Computed values

Calculations on InAlO₃ (R32, rhombohedral) with PBE yield an electron effective mass of 0.25 m_0.
Calculations on galena (PbS) (Fm-3m) (+0.8% uniaxial strain along [001]) with rev-vdW-DF2 yield an electron effective mass of 0.15 m_0. Measurements on unstrained PbS (halite, Fm-3m) find an electron mass of 0.16 m_e.
Calculations on α-CsPbBr₃ with r2SCAN yield an electron effective mass of 0.23 m_0.
With PBEsol, we obtain for TlPO₃ (P4̄2₁c, tetragonal) (+0.5% uniaxial strain along [001]) an electron effective mass of 0.56 m_0.
Calculations on WMo₂S₄Se₂ (Cm, monoclinic) (+1.5% uniaxial strain along [010], other dimensions held) with PBE+D3(BJ) (remark: doubtful) yield an electron effective mass of 0.63 m_0.
Calculations on ordered Hf₀.₇₅Zr₀.₂₅O₂ (P4̄m2, tetragonal) with RPBE yield an electron effective mass of 1.08 m_0.
With LDA, we obtain for In3P2As (P63mc) (remark: doubtful: the gap is so narrow that the bands may be inverted) an electron effective mass of 0.02 m_0.
Calculations on θ-Al₂O₃ with PBE yield an electron effective mass of 0.38 m_0.